Computed values

BCu2GaS4 (I-4) was studied in DFT-HSE06, where its calculated direct band gap equals 3.08 eV.